{"formula": "BiTa6O10(AsO4)5", "sg": "P1", "xc": "HSE", "calculated band gap [eV]": 3.1}